DFT results

* Hf solute at the Σ5(310)[001] STGB in fcc Cu, 0.81 nm² per solute atom: r²SCAN (remark: this method missed its lab check) lowest segregation energy, referenced to a substitutional site in bulk Cu (negative values favour segregation) -1.52 eV